[rev-vdW-DF2] formation of C2H5* and I* from CH3CH2I* on the Ir(111) slab with Cp preadsorbed at a surface density of 1.9 nm⁻², A = 1.61 nm² (remark: the layer has a lower arrangement that the search missed; further bonds break past the saddle): C-I distance in the transition state (breaking bond) = 2.60 Å, magnitude of the transition state's imaginary frequency (rigid slab) = 82 cm-1, net Bader charge on the adsorbate in the transition state = 0.08 e, zero-point correction to the forward barrier = -0.12 eV